| crystal | system | functional | remark | work function with the adsorbate [eV] |
|---|---|---|---|---|
| bare Ir(111) | adsorbed product of the step Ru(EtCp)2 → C14H17Ru* + H* (Ru(EtCp)2 dissociates at a C-H bond of an ethyl's CH3), coverage 0.98 per nm² | r2SCAN on r2SCAN+rVV10 geometries | the product may have lower forms | 3.88 |
| adsorbate-free Ru (0001) facet | adsorbed product of the step RuCp2 → C10H9Ru* + H* (RuCp2 dissociates at a C-H bond of a ring), surface coverage 0.99 nm⁻² | r2SCAN on r2SCAN+rVV10 geometries | the product may have lower forms | 3.82 |